Computed values

compound & symmetry & method & result \\
\hline
ScInSe$_2$ & P$\bar{3}$m1, trigonal & DFT-r2SCAN & density 5.077 g/cm³; mean distance to the nearest neighbour 2.868 Å; lattice constant a 3.911 Å; lattice constant c 7.844 Å; mean distance from the Se site to its 3 nearest neighbours 2.727 Å \\
Co$_4$Cu$_5$Ni & P2/m, monoclinic & DFT-PBEsol & density 9.329 g/cm³; mean distance to the nearest neighbour 2.411 Å; lattice constant a 4.410 Å; lattice constant b 2.434 Å; lattice constant c 10.36 Å; β of the conventional cell 101.6 ° \\